MgZnSe2 [P-4m2], Ir on Zn's site, an ordered alloy
functional: DFT-HSE06
remark: a charge may not be stable
max. stable charge state q: 2 e

amorphous gallium zinc oxide with an atomic Ga:Zn ratio of 1:2, Ga atom (neighbours O at 1.85, 1.89, 2.04 and 2.12 Å; H at 1.68 Å; nearest metal Zn at 2.92 Å; 1.68 Å from the defect) at an O vacancy holding one H (charge 0; as H on metal; the missing O was bonded to 1 Ga and 3 Zn; nearest metals Ga at 2.0 Å, Zn at 2.0 Å, Zn at 2.5 Å, Zn at 2.5 Å and Zn at 2.8 Å)
functional: HSE06 on r2SCAN geometries
remark: not checked against measurements; a learned potential made the glass; this method's Ga and In couplings were 30 to 70% too small in two measured radicals; the isotropic part lacks core polarization; this form is never the stable one in HSE06
isotropic hyperfine coupling a_iso of gallium-69: 38.1 MHz
gallium-69 principal hyperfine value of least magnitude: 34.4 MHz
intermediate-magnitude ⁶⁹Ga A-tensor principal component: 34.9 MHz
largest-magnitude principal component of the gallium-69 hyperfine interaction: 45.0 MHz

amorphous In-Ga-Zn-O (In:Ga:Zn = 1:4:1), O atom (bonded to 3 Ga; 3.44 Å from the defect) at an O vacancy (charge 0; the missing O was bonded to 3 Ga; nearest metals Ga at 1.5 Å, Ga at 1.6 Å, Ga at 2.6 Å, Ga at 3.5 Å and Zn at 3.5 Å)
functional: DFT-r2SCAN
remark: such values missed their lab check; a learned potential made the glass
¹⁷O quadrupolar coupling constant C_Q: 5.26 MHz
electric-field-gradient (EFG) asymmetry η: 0.41

Hf(HF)(NH)F₃ adsorbed on the Hf/N-terminated HfN(100) surface
functional: rev-vdW-DF2
q_ads (Bader): -1.06 e
work function shift on adsorption at 1 adsorbate per 1.03 nm²: 0.30 eV
harmonic ν_max of the adsorbate: 3461 cm^-1

amorphous indium zinc oxide with an atomic In:Zn ratio of 2:1, O atom (bonded to 3 In at 2.08 to 2.17 Å), melt-quench model no. 7, without defects
functional: DFT-r2SCAN
remark: such values missed their lab check; a learned potential made the glass
¹⁷O quadrupolar coupling constant C_Q: 5.55 MHz
electric-field-gradient (EFG) asymmetry η: 0.52

HfZrO₄ (HZO) [Pc], Sc_{Hf} center, polar orthorhombic phase, Hf and Zr in alternate (001) planes, charge +1, spin 1, about C1 symmetry, nucleus: Zr with 7 O at 2.10 to 2.24 Å, 2.16 Å from the atom with the most spin
functional: DD-PBE0 on HSE06 geometries
remark: a lower, rearranged state exists; the isotropic part is numerically unsure by about 3 MHz; the isotropic part lacks core polarization
⁹¹Zr isotropic hyperfine coupling constant: 5.98 MHz

α-Ga₂O₃ (R-3c) with a 3.12% Sn fraction on the Ga sublattice (1.3×10²¹ cm⁻³), periodic charge-neutral doping, pristine r2SCAN lattice constants, SOC not included
functional: HSE06 on r2SCAN geometries
remark: this method missed its lab check
m*_opt (undoped host, rigid bands, same electron concentration): 0.422 m0
unscreened plasma energy of the undoped host in the rigid-band approximation at the same electron concentration: 2.06 eV

hydroxylated α-cristobalite SiO₂(101) (single silanols, 4.9 OH/nm²), band of the Hf-O stretch of OH bonded to Hf (mixed with the Hf-O stretch of O bonded to Hf and Ti; Hf-O stretch of OH bonded to Hf and Ti; one mode per cell) at the reacting site after the step Hf-O-H* + TiCl4 → Hf-O-TiCl3* + HCl (earlier: HfCl4 binds at O-H and loses Cl as HCl, then H2O replaces the grafted group's Cl with OH, releasing HCl (three times)), cell area 1.6 nm²
functional: DFT-PBEsol
remark: not checked against measurements; the product may have lower forms; less sure, as it couples to atoms that were held
IR intensity per cell with the field normal to the surface: 0.5 km/mol

amorphous In-Ga-Zn-O (In:Ga:Zn = 1:1:4), O atom (bonded to 4 Zn; 2.21 Å from the defect) at an O vacancy (charge +2; the missing O was bonded to 1 In and 2 Zn; nearest metals Zn at 1.9 Å, Zn at 2.2 Å, Zn at 2.6 Å, In at 3.0 Å and In at 3.4 Å)
functional: HSE06 on r2SCAN geometries
remark: such values missed their lab check; a learned potential made the glass
¹⁷O quadrupolar coupling constant C_Q: 1.50 MHz

β-gallium oxide, Sn_{Ga}-V_{Ga} pair, charge 0, spin 1, on the Ga site with 4 O at a mean 1.84 Å and the Ga site with 4 O at a mean 1.84 Å, about C2h symmetry, nucleus: Ga with 4 O at 1.83 to 1.88 Å, 3.27 Å from the atom with the most spin, mean of 4 alike
functional: DFT-HSE06
remark: the isotropic part lacks core polarization
gallium-69 hyperfine parameter along the principal axis of weakest coupling: -1.05 MHz
⁶⁹Ga principal hyperfine coupling constant (second largest in magnitude): -1.61 MHz
⁶⁹Ga A-tensor eigenvalue of largest magnitude: -1.69 MHz

SiH₂Cl₂ adsorbate on the (110) face of fluorinated rutile GeO₂, 5.6 terminal F/nm² and 5.6 bridging F/nm², molecular adsorption, coverage 0.93 nm⁻²
functional: r2SCAN+rVV10
remark: at best metastable, as a reacted form is lower in r2SCAN+rVV10
adsorbate net charge from Bader analysis: 0.04 e
vacuum-level change caused by the adsorbate: -0.29 eV

elementary step Al(N(CH₃)₂)3(ads) → Al(N(CH₃)₂)2(ads) + N(CH₃)₂(ads) on I-precovered Al₃Sc(111) (mixed Al–Sc termination, 5.4 I nm⁻²), surface cell area 2.03 nm²
functional: r2SCAN+rVV10//rev-vdW-DF2
remark: the same calculation in rev-vdW-DF2 missed its lab check on clean surfaces' barriers; any barrier to entering the layer is left out
apparent activation energy relative to the gas-phase reactant: 0.20 eV

Mo₃Al [Pm-3n], Sc diffusion via vacancies, replacing molybdenum, with a molybdenum-site vacancy as its partner
functional: DFT-r2SCAN
remark: this method missed its lab check; an upper bound
activation energy of diffusion at a fixed vacancy concentration: 3.23 eV

clean iridium (111) surface, ordered monolayer of the carboxylic acid C12H22O2 (R-COOH → RCOO* + ½ H2, R = undec-10-enyl), grafting density 4.49 molecules/nm², 2 per simulation cell
functional: rev-vdW-DF2
remark: this kind of calculation missed its lab check; such changes were mostly too negative
work-function modification Δϕ due to the coating: -1.84 eV

Ti₃AlC(001)/m-HfO₂(001)/Ti₃AlC(001) stack, Ti atom (bonded to 1 H at 2.03 Å, 2 C at 2.10 to 2.11 Å and 2 Al at 2.80 to 2.96 Å; bonded to the added H; 4.1 Å into the electrode from the electrode's other outer plane) at interstitial H (4.1 Å into the electrode from the electrode's outer plane) in a stack
functional: PBEsol ΔSCF on r2SCAN geometries
remark: atoms' shifts narrowly missed their lab check; one small model of the interface; the stack's own moments are left out
change in the same atom's Ti 2p binding energy on introducing the defect: -0.02 eV
Ti 2p initial-state shift referenced to the same atom without the defect: -0.01 eV
final-state relaxation contribution to the Ti 2p BE shift vs. the same atom with no defect: -0.01 eV

luzonite Ga3AlAs4 [P-43m], interstitial C, an ordered alloy
functional: DFT-r2SCAN
nearest-neighbor C-As distance (charge state +1): 1.80 Å
nearest-neighbor C-As distance (charge state 0): 1.84 Å
nearest-neighbor C-As distance (charge state -1): 1.91 Å

initially clean Nb(110) after adsorption of 19.6 O atoms per nm², removal of one surface atom as Nb(g), 0.92 nm² surface cell
functional: RPBE//r2SCAN+rVV10
remark: not checked against measurements; a rebuilt layer, which a real surface needn't reach; an upper bound
minimum removal energy over the sites sampled, any ligands coming from the surface: 7.07 eV

cleavage of Si-C in Si(OH)₃-C₂H₅(aq) under acid hydrolysis by H₃O⁺, cluster model of an as-deposited or plasma-exposed low-k dielectric film, dissociative mechanism, 3 additional explicit waters, etchant concentration 1 mol/L
functional: PBE0-D3(BJ)/SMD//B3LYP-D4
remark: this method missed its lab check; probably too high, as the hydronium must stay beside the bond
relative Gibbs energy of the pre-reactive complex (25 °C, separated reactants as zero): 21.0 kJ/mol
Gibbs energy of the first transition state relative to the separated reactants (Si-C breaks and H transfer, 25 °C): 161.9 kJ/mol
Gibbs free energy of the intermediate (bond cleaved, nothing in its place) relative to the separated reactants at 25 °C: 122.8 kJ/mol
Gibbs free energy change from the separated reactants to the product complex at 25 °C: -55.6 kJ/mol

amorphous In-Ga-Zn-O (In:Ga:Zn = 4:1:1), O atom (neighbours Ga at 1.83 Å (which has 4 O), Zn at 1.95 Å (4 O), In at 2.08 Å (6 O); 1.52 Å from the defect) at an O vacancy (charge +2; the missing O was bonded to 2 In and 1 Ga; nearest metals Ga at 2.2 Å, In at 2.3 Å, In at 2.4 Å, Zn at 3.0 Å and In at 3.0 Å)
functional: r2SCAN ΔSCF
remark: not checked against measurements; a learned potential made the glass; includes a lasting rearrangement of the glass; without the cell's charged background, about 0.2 eV higher per unit of positive charge
E_B(O 1s) − ⟨E_B(O 1s, defect-free film)⟩: 0.48 eV

a shorted capacitor of wurtzite Al0.67Sc0.33N (0001) between Mo(110) electrodes, 8 cation planes thick, ordered alloy with zigzag chains of the rarer cation, bcc Mo strained to fit the film, abrupt single-domain model, with 1/3 N removed for each outermost cation at its top interface, at the bottom electrode
functional: LDA on r2SCAN+rVV10 geometries
remark: the same calculation in r2SCAN+rVV10 missed its lab check; includes any change in the interface's bonding
n-type SBH difference between polarization states (away from minus toward the electrode): -0.34 eV

polar orthorhombic hafnium oxide [Pca2₁], N_{O}-Ta_{Hf} pair, charge +1, spin 1/2, on the O site with 3 Hf at a mean 2.10 Å, about C1 symmetry, nucleus: O with 1 Ta at 2.14 Å and 3 Hf at 2.16 to 2.28 Å, 2.63 Å from the atom with the most spin
functional: DD-PBE0 on HSE06 geometries
remark: the electron may be partly the host's own
isotropic hyperfine interaction with the oxygen-17 nucleus: -17.4 MHz
anisotropic ¹⁷O hyperfine coupling constant b (A∥ = a + 2b): -7.41 MHz
¹⁷O quadrupole coupling constant: -2.60 MHz
spin-up minus spin-down electron count in the atom's Voronoi cell: 0.043 electrons

clean copper (100) surface, ordered monolayer of the carboxylic acid C7H5F9O2 (R-COOH → RCOO* + ½ H2, R = 1H,1H,2H,2H-perfluorohexyl), grafting density 3.16 molecules/nm², 1 per simulation cell
functional: rev-vdW-DF2
remark: not checked against measurements
average reaction energy per adsorbate (uncoated surface and gas as reference, negative = favourable): -1.28 eV
monolayer formation energy per unit area from the uncoated surface and the gas (negative if favourable): -4.0 eV/nm²
WF of the uncoated surface: 4.81 eV

a parallel bilayer of H-WTe2 on SnS2 midway between AbC AbA and AbC BcB stacking, sites lettered from the bottom, anions in capitals, strained to a common lattice
functional: DFT (LDA)
remark: not checked against measurements; rough, as the gap is nearly or fully closed
energy relative to AbC AbA stacking: 16.83 meV per unit cell
vdW gap d_vdW (atomic plane to atomic plane): 3.185 Å
change in electrostatic potential from the bottom vacuum to the top vacuum: 314.9 mV

RuCl₂(CO)₃* ⟶ RuCl₂(CO)₂* + CO* on Ru/Si-terminated RuSi(110) with the CsCl structure and an Si areal density of 14.4 per nm², surface cell area 0.97 nm²
functional: harmonic transition-state theory on RPBE//rev-vdW-DF2
remark: the barrier may be too high, as the path starts above the reactants' lowest state; only an estimate, as no saddle converged; may be too fast, as any rise to the separated fragments isn't counted
log10 of the reactive sticking probability at 300 °C: -8.0

BN [F-43m], C on B's site, net spin 0 μB at charge +1 and 1 μB at charge 0
functional: DFT-HSE06
remark: one charge is never the lowest (negative U); such values missed their lab check
reorganization energy in charge state +1, from the optimized geometry of charge state 0: 2.08 eV
Huang–Rhys factor in charge state +1, starting from the geometry of charge state 0: 19
effective phonon energy at charge +1, +1/0 configuration coordinate: 108 meV
effective phonon energy at charge 0, +1/0 configuration coordinate: 81 meV
emission bandwidth at 0 K for hole capture by a center of charge 0: 0.79 eV

H₃O⁺-mediated Si–N bond hydrolysis in SiF₃–NHBH₂ (SiBN cluster model) in aqueous solution, associative attack at 1 molar etchant, with 3 more water molecules included explicitly
functional: ωB97M-V/C-PCM//B3LYP-D4
remark: this method missed its lab check; probably too high, as the hydronium must stay beside the bond
relative free energy ΔG of the adduct INT3 at 25 °C with the separated reactants as reference: 50.0 kJ/mol
G_TS4 − ΣG(isolated reactants) at 25 °C (cleavage of the Si–N bond and transfer of H): 89.6 kJ/mol
Gibbs free energy change from the separated reactants to the product complex at 25 °C: 20.6 kJ/mol

amorphous In-Ga-Zn-O (In:Ga:Zn = 3:1:1), O atom (bonded to 3 In and 1 Zn; 3.34 Å from the defect) at an O vacancy (charge 0; the missing O was bonded to 2 In and 2 Zn; nearest metals Zn at 1.6 Å, Zn at 1.8 Å, In at 1.8 Å, In at 2.5 Å and Zn at 3.7 Å)
functional: DFT-r2SCAN
remark: not checked against measurements; a learned potential made the glass; with the core hole its sign may differ
O 1s XPS binding energy shift (initial-state approximation) referenced to the mean of all O sites in the defect-free film: 0.25 eV
change in the atom's initial-state O 1s binding energy on introducing the defect: -0.02 eV

Pca2₁ Hf₀.₇₅Zr₀.₂₅O₂ with 6.25% La on cation sites, compensated by vacancies on 1.56% of O sites, zero external stress, single Hf₂₃Zr₇La₂O₆₃ SQS cell, concerted ferroelectric switching by O migration across the cation layers via Pbcm
functional: HSE06 on r2SCAN+rVV10 geometries
remark: not checked against measurements
ferroelectric switching energy barrier: 172.3 meV per formula unit

baddeleyite (zirconia), S_{O} center, charge +1, spin 1/2, on the O site with 3 Zr at a mean 2.09 Å, about C1 symmetry, nucleus: O with 4 Zr at 2.14 to 2.33 Å, 2.95 Å from the atom with the most spin
functional: DFT-HSE06
remark: this charge is never the stable one
¹⁷O A-tensor eigenvalue of smallest magnitude: -3.83 MHz
intermediate-magnitude principal value of the ¹⁷O hyperfine tensor: -3.98 MHz
oxygen-17 hyperfine interaction tensor eigenvalue farthest from zero: -10.5 MHz
core spin-polarisation contribution to A_iso(¹⁷O): 1.61 MHz

O/Ru(0001) at θ = 1/4 ML, hcp hollow sites, (2×2), band of the symmetric C-H stretch of CH3 bonded to O (one mode per cell) at the reacting site after the step MeOH → OMe* + H* (MeOH dissociates at a bond to H), cell area 1.0 nm²
functional: r2SCAN+rVV10
remark: such values missed their lab check in r2SCAN+rVV10; the product may have lower forms
harmonic vibrational wavenumber ν̃: 3007 cm^-1
Morse-estimated fundamental ν_01: 2877 cm^-1
harmonic band position after H → D exchange: 2149 cm^-1

β-Si3N4 [P63/m], Ta on Si's site, charge -1, atom: N with 2 Si at 1.68 to 1.70 Å and 1 Ta at 1.99 Å, 2.0 Å from the defect
functional: HSE06 ΔSCF on r2SCAN geometries
remark: such values missed their lab check; the ground state's spin is unsure
ΔE_B(N 1s) relative to the same site in the perfect lattice: -1.12 eV
N 1s XPS chemical shift vs. the mean of all nitrogen sites in the defect-free crystal: -1.42 eV

reaction Ru(acac)(CO)* → Ru(acac)* + CO* on Al/Ru-terminated RuAl(110), acac: acetylacetonate
functional: harmonic transition-state theory on rev-vdW-DF2
remark: this method missed its lab check on barriers
log10 k_f(200 °C) in s⁻¹: 7.9
log10 k_f(300 °C) in s⁻¹: 8.9
log10 k_f(400 °C) in s⁻¹: 9.6
log10 k_b (s⁻¹ per site, unit coverages) at 300 °C: 7.2